{"formula": "HfFeGe(001) surface", "sg": "I4/mmm, tetragonal", "case": "thickness t = 13.1 Å", "xc": "r2SCAN meta-GGA", "work function Φ [eV]": 3.40}
{"formula": "Co3Cu4(100) surface", "sg": "I4mm, tetragonal", "case": "thickness t = 3.7 Å", "xc": "DFT (PBEsol)", "work function Φ [eV]": 4.43}
{"formula": "ZrNiAl(10-10) surface", "sg": "P-62m, hexagonal", "case": "thickness t = 11.8 Å", "xc": "DFT (PBEsol)", "work function Φ [eV]": 3.75}
{"formula": "TaRu2In(110) surface", "sg": "P4/mmm, tetragonal", "case": "thickness t = 4.5 Å", "xc": "HLE16", "remark": "doubtful", "work function Φ [eV]": 4.85}
{"formula": "U2SbN2", "sg": "I4/mmm", "case": "(100) surface, 7.6 Å film", "xc": "PBEsol+D3(BJ)-ATM", "work function Φ [eV]": 3.60}
{"formula": "Ca2RuZn6(0001) surface", "sg": "P-3m1, trigonal", "case": "thickness t = 5.8 Å", "xc": "DFT-LDA", "work function Φ [eV]": 3.50}
{"formula": "ordered Ta0.5Nb0.5W3(010) surface", "sg": "Imm2, orthorhombic", "case": "thickness t = 9.0 Å", "xc": "HSE06 hybrid DFT", "remark": "doubtful", "work function Φ [eV]": 4.80}
{"formula": "CoNiInSb(001) surface", "sg": "P21, monoclinic", "case": "thickness t = 15.3 Å", "xc": "DFT (PBEsol)", "work function Φ [eV]": 4.11}
{"formula": "UFe2Si2(100) surface", "sg": "I4/mmm, tetragonal", "case": "thickness t = 7.8 Å", "xc": "DFT-LDA", "remark": "doubtful", "work function Φ [eV]": 4.63}
{"formula": "Hf3RhS6(11-20) surface", "sg": "R-3, rhombohedral", "case": "thickness t = 9.1 Å", "xc": "r2SCAN+SOC", "work function Φ [eV]": 5.05}
{"formula": "Sc2Ru3Al(010) surface", "sg": "Cmmm, orthorhombic", "case": "thickness t = 19.7 Å", "xc": "optB88-vdW", "work function Φ [eV]": 4.45}
{"formula": "AgIn", "sg": "P6/mmm", "case": "(10-10) surface, 8.2 Å film", "xc": "DFT (PBEsol)", "remark": "doubtful", "work function Φ [eV]": 4.17}
{"formula": "BaAu2ZnIn", "sg": "I-4m2", "case": "(100) surface, 6.7 Å film", "xc": "vdW-DF3-opt2", "work function Φ [eV]": 3.62}
{"formula": "WRu3Al2", "case": "(110) film, about 8 Å thick ({110} on the underlying cubic axes), with Ni for the outermost Al", "xc": "DFT (PBEsol)", "work function Φ [eV]": 5.04}
{"formula": "LaRuGe(100) surface", "sg": "P4/nmm, tetragonal", "case": "thickness t = 8.6 Å", "xc": "HSE06 hybrid DFT", "work function Φ [eV]": 3.29}
{"formula": "EuCuGa3(100) surface", "sg": "I4mm, tetragonal", "case": "thickness t = 8.4 Å", "xc": "HSE06 hybrid DFT", "remark": "not the ground state", "work function Φ [eV]": 3.91}